Simulation summary

Compound, Space group, Case, Theory, Remark, Energy of substitution [eV]
Zr2Pd9Cu, #123, "Y(Zr) defect, 1 out of 4", PBEsol, -, 0.24
ordered In1.5Ga0.5O3, #148, "Zn(Ga) defect (site 2 of 2), 1 out of 4", r²SCAN, -, 3.23
Cd2Zn4STe5, P1, "Li substituting for Zn (site 2 of 4), 1 in 8", PBEsol, -, -0.11
BaSn3O4, #190, "Li(Sn) defect, 1 out of 12", PET-OMat-S (machine-learned potential), -, -0.43
La2Rh4GaSn3, #21, "Bi(Sn) defect (4-fold site), 1 out of 9", r2SCAN+SOC, doubtful: it includes the strain energy of another functional's geometry, 0.64
ilmenite LiNbO3, -, "Sn(Li) defect, 1 out of 8", SevenNet-0+D3(BJ) (machine-learned potential), -, 2.81
thortveitite-type Sc2Si2O7, -, "In(Si) defect, 1 out of 8", PBEsol, -, 7.00
HfTaSnS6, P3m1, "I substituting for S (site 3 of 6), 1 in 24", rMS-RPBEl, doubtful: it includes the strain energy of another functional's geometry, 0.97
TaW4MoN6, P3m1, "O substituting for N (site 2 of 6), 1 in 24", HSE06, doubtful: the cell isn't fully relaxed, -1.76
Zr5InPb3, #193, "Hg(In) defect, 1 out of 4", LDA, doubtful: it includes the strain energy of another functional's geometry, -0.05
Ba3Mg2As4, #12, "Sr(Ba) defect (6-fold site), 1 out of 12", PBEsol, -, 0.01
CsCl-type RuAl, -, "Y(Ru) defect, 1 out of 16", LDA, doubtful: it includes the strain energy of another functional's geometry, 1.45
ordered MgS0.25Te0.75, #31, "Br(S) defect, 1 out of 4", SevenNet-l3i5 (machine-learned potential), -, 0.49
ZnGeSn2O6, #146, "Bi(Ge) defect, 1 out of 4", r²SCAN, -, 0.40
Tl4ZrS4, C2/m, "P substituting for S (2-fold site), 1 in 12", rVV10, -, 2.43
BaPdP, P213, "S substituting for P, 1 in 16", PET-OMat-S (machine-learned potential), -, -0.56